r2SCAN ΔSCF run on a-InZnO (In:Zn = 1:1), O atom (neighbours Zn at 1.90 Å (which has 4 O), Zn at 1.91 Å (4 O), Zn at 1.94 Å (4 O), Zn at 2.36 Å (5 O)), defect-free, melt-quenched sample 5 (remark: not checked against measurements; a learned potential made the glass) finished: O 1s binding energy relative to the average for oxygen in the defect-free film = -0.44 eV
HSE06 ΔSCF on r2SCAN geometries run on a-In–Ga–Zn–O with cation ratio In:Ga:Zn = 3:1:2, O atom (of a hydroxyl; neighbours Zn at 2.14 Å (which has 4 O), In at 2.22 Å (6 O), Zn at 2.23 Å (5 O); H at 0.965 Å; 0.97 Å from the defect) at interstitial H (charge -1; as a hydroxyl; nearest metals Ga at 2.6 Å, In at 2.7 Å, In at 2.7 Å, Zn at 2.8 Å and Zn at 2.8 Å) (remark: a learned potential made the glass; metals trap two of the electrons, and in HSE06 such forms are almost never as stable as charge +1; includes a lasting rearrangement of the glass; without the cell's charged background, about 0.2 eV higher per unit of positive charge) finished: O 1s binding energy relative to the average for oxygen in the defect-free film = 1.23 eV